SOGGA gives neutral interstitial C (C_i) in CaAg6In6 in C2/m, No. 12 (26-atom supercell) a density of states within about 0.4 eV of the Fermi energy of 0.329 states/eV per atom.
WC predicts that a neutral P-site vacancy (V_P) (site 8 of 8) in Ta3W2Mo3P8 in Pm, No. 6 (32-atom supercell) has a density of states within about 0.4 eV of the Fermi energy of 0.465 states/eV per atom.
HSEsol predicts that BaRh2Sb in R-3m, No. 166 has a density of states within about 0.4 eV of the Fermi energy of 0.304 states/eV per atom.
r²SCAN+rVV10 gives a S dopant on a Se site (S_Se) (site 2 of 2) in La8GeSe7 in I4/mmm, No. 139 (1 out of 14) a density of states within about 0.4 eV of the Fermi energy of 0.514 states/eV per atom.
DFT-r2SCAN gives a neutral Co-site vacancy (V_Co) in CeCo2P2 in I4/mmm, No. 139 (25-atom supercell) (remark: doubtful) a density of states within about 0.4 eV of the Fermi energy of 0.788 states/eV per atom, a spin polarization P close to the Fermi level of -36.38 %, a total magnetic moment per cell of 5.322 μ_B and a maximum site-projected spin moment of 1.000 μ_B.
DFT-r2SCAN predicts that Y2Au3Zn4Al in P-4m2, No. 115 has a density of states within about 0.4 eV of the Fermi energy of 0.447 states/eV per atom.
r²SCAN+rVV10 predicts that a Fe dopant on a Co site (Fe_Co) (next to 6 Co, 3 Cu and 5 Ti) in Ti3Co4Cu in R-3m, No. 166 (1 out of 16) has a density of states within about 0.4 eV of the Fermi energy of 0.668 states/eV per atom.
DFT-r2SCAN predicts that a Si dopant on a C site (Si_C) (next to 3 Mo and 3 Ti) in TiMo3C2N2 in P3m1, No. 156 (1 out of 8) has a density of states within about 0.4 eV of the Fermi energy of 0.347 states/eV per atom, a spin polarization P close to the Fermi level of -12.14 %, a total magnetic moment per cell of 3.305 μ_B and a maximum site-projected spin moment of 0.498 μ_B.
GFN1-xTB (tight binding) gives a neutral Si vacancy (next to 4 Ge) in Ge7Si5C2 in R3m (42-atom cell) a density of states within about 0.4 eV of the Fermi energy of 0.177 states/eV per atom.
DFT (LDA) predicts that a neutral Pd-on-Ni antisite (Pd_Ni) in Pd3NiGe4 in Pm, No. 6 (32-atom supercell) has a density of states within about 0.4 eV of the Fermi energy of 0.299 states/eV per atom.
HSEsol predicts that Hf2NbAg in P4/mmm, No. 123 has a density of states within about 0.4 eV of the Fermi energy of 0.819 states/eV per atom.
DFT (LDA) gives a neutral Zn vacancy (site 3 of 3) in Cu6Zn6In in C2/m (26-atom cell) a density of states within about 0.4 eV of the Fermi energy of 0.267 states/eV per atom.